First-principles data

r²SCAN-D4//ωB97X-D3(BJ) gives the gas-phase dissociative electron attachment e⁻ + CH3CF=CH2 → CH3CCH2 + F⁻ (parent molecule: 2-fluoropropene) (remark: not checked against measurements) a thermochemical reaction threshold ΔE(0 K) of 1.89 eV.
r²SCAN-D4//ωB97X-D3(BJ) gives the gas-phase ion-pair formation e⁻ + Fe(iPr-amd) → Fe⁻ + iPr-amd⁺ (rearranged) + e⁻ (iPr-amd: N,N'-diisopropylacetamidinato) (remark: not checked against measurements; a ground state's spin is unsure) a thermochemical reaction threshold ΔE(0 K) of 8.32 eV.
r²SCAN-D4//ωB97X-D3(BJ) gives electron-impact ion-pair formation from gas-phase RhCl(CO) producing RhCl⁻ and CO⁺ (remark: not checked against measurements; a ground state's spin is unsure) a thermochemical reaction threshold ΔE(0 K) of 14.57 eV.
ωB97M-V//ωB97X-D3(BJ) predicts that the gas-phase dissociative ionization e⁻ + PhSH → C6H5S⁺ (SMILES [S]c1ccccc1) + H + 2 e⁻ (parent molecule: benzenethiol) (remark: not checked against measurements; a ground state's spin is unsure) has a thermochemical reaction threshold ΔE(0 K) of 11.79 eV.
CCSD(T)//ωB97X-D3(BJ) predicts that the gas-phase EI fragmentation MnF4 + e⁻ → [MnF3]⁺ + F + 2e⁻ (remark: not checked against measurements; some of this molecule's thresholds have a large triples correction) has a thermochemical reaction threshold ΔE(0 K) of 14.18 eV.
r²SCAN-D4//ωB97X-D3(BJ) predicts that the gas-phase ion-pair formation e⁻ + GeMe(NH2) → Ge(NH2)⁺ + CH3⁻ + e⁻ (remark: not checked against measurements) has a thermochemical reaction threshold ΔE(0 K) of 9.65 eV.
ωB97M-V//ωB97X-D3(BJ) gives the gas-phase dissociative electron attachment e⁻ + FeCl3 → FeCl2 + Cl⁻ (remark: not checked against measurements; unsure, as CCSD(T) disagrees) a thermochemical reaction threshold ΔE(0 K) of -1.44 eV.
PBE0-D3(BJ)//ωB97X-D3(BJ) gives the gas-phase EI fragmentation MoI4 + e⁻ → [MoI3]⁺ + I + 2e⁻ (remark: not checked against measurements; includes a large, rough spin-orbit shift) a thermochemical reaction threshold ΔE(0 K) of 10.56 eV.
PBE0-D3(BJ)//ωB97X-D3(BJ) gives the gas-phase dissociative ionization e⁻ + GeMe2Br → GeMeBr⁺ + CH3 + 2 e⁻ (remark: not checked against measurements) a thermochemical reaction threshold ΔE(0 K) of 10.31 eV.
B2GP-PLYP-D3(BJ)//ωB97X-D3(BJ) predicts that the gas-phase ion-pair formation e⁻ + SnMe2F2 → SnMe2F⁺ + F⁻ + e⁻ (remark: not checked against measurements) has a thermochemical reaction threshold ΔE(0 K) of 8.86 eV.
PBE0-D3(BJ)//ωB97X-D3(BJ) predicts that the gas-phase dissociative electron attachment e⁻ + Zr(MeCp)Me(OMe) → ZrMe(OMe)⁻ + MeCp (remark: not checked against measurements) has a thermochemical reaction threshold ΔE(0 K) of 3.99 eV.
PBE0-D3(BJ)//ωB97X-D3(BJ) gives the gas-phase reaction e + Ti(SiH3)4 → SiH3⁺ + Ti(SiH3)3 + 2e (remark: not checked against measurements) a thermochemical reaction threshold ΔE(0 K) of 9.87 eV.
PBE0-D3(BJ)//ωB97X-D3(BJ) predicts that the gas-phase dissociative electron attachment e⁻ + (SiCl3)2O → SiCl3OSiCl2 + Cl⁻ (parent molecule: hexachlorodisiloxane) (remark: not checked against measurements) has a thermochemical reaction threshold ΔE(0 K) of 1.17 eV.
B2GP-PLYP-D3(BJ)//ωB97X-D3(BJ) predicts that the gas-phase dissociative electron attachment e⁻ + AcOnBu → nBu⁻ + OAc (parent molecule: butyl acetate) (remark: not checked against measurements) has a thermochemical reaction threshold ΔE(0 K) of 3.82 eV.
ωB97M-V//ωB97X-D3(BJ) gives the gas-phase ion-pair formation e⁻ + TeH(OSiMe3) → TeH⁻ + OSiMe3⁺ (rearranged) + e⁻ (remark: not checked against measurements) a thermochemical reaction threshold ΔE(0 K) of 6.56 eV.
B2GP-PLYP-D3(BJ)//ωB97X-D3(BJ) predicts that the gas-phase ion-pair formation e⁻ + HfCpH → HfCp⁺ + H⁻ + e⁻ (remark: not checked against measurements; a ground state's spin is unsure; a structure keeps a stray imaginary mode) has a thermochemical reaction threshold ΔE(0 K) of 8.45 eV.